Simulation summary

1. Mo2SSeTe2 [P3m1], substitutional Ta on the Mo site (next to 3 S and 3 Te), 1 of 8 replaced: rev-vdW-DF2 substitution energy -0.62 eV
2. BeCoNiGe [No. 216]: PBE magnetic moment 0.20 μB per atom
3. diamond cubic Sn, neutral Sn self-interstitial (Sn$_{i}$), 32-atom cell: PBEsol electronic DOS in a window of about ±0.4 eV centered on the Fermi energy 0.152 states/eV per atom
4. Bi$_{2}$RuFeO$_{6}$ [No. 146], neutral missing O atom (v$_{O}$) (4-fold site), 30-atom cell: PBE (remark: not the ground state; doubtful) electronic DOS in a window of about ±0.4 eV centered on the Fermi energy 0.579 states/eV per atom, spin polarisation near the Fermi level 11.32 %, cell spin magnetic moment 10.25 μ_B, largest on-site spin moment 3.452 μ_B
5. SrTaO$_{3}$ [No. 166]: r2SCAN+rVV10 electronic DOS in a window of about ±0.4 eV centered on the Fermi energy 0.221 states/eV per atom
6. A15 W(001), 3.1 Å film: PBEsol electron work function 4.37 eV [experimental value: W (Im-3m): work function 4.5 eV (single crystal, (001) face, photoemission)]
7. PtNi3Ge2Si2 [Pm], neutral Si-on-Ni antisite (site 1 of 3), 32-atom cell: PBE average nearest-neighbor outward relaxation at the defect site 0.041 Å, displacement d$_{max}$ of the most displaced host atom 0.237 Å
8. Ni3TeP3Cl3 [R3], sheet, 2 layers: PBE+D3(BJ) electronic DOS in a window of about ±0.2 eV centered on the Fermi energy 0.611 states/eV per atom